First-principles data

Formula	Space group	System	Functional	Remark	Copper-63 isotropic hyperfine parameter [MHz]	⁶³Cu anisotropic HFCC T with A∥ = A_iso + 2T [MHz]
monoclinic zirconia	#14	Cu dopant on a Zr site (CuZr), charge +1, spin 1, about C1 symmetry, nucleus: Cu with 4 O at 1.80 to 1.84 Å, part of the defect, 1.84 Å from the atom with the most spin	HSE06 hybrid DFT	transition-metal guests' couplings missed their lab check; a lower, rearranged state exists	-49.5	8.78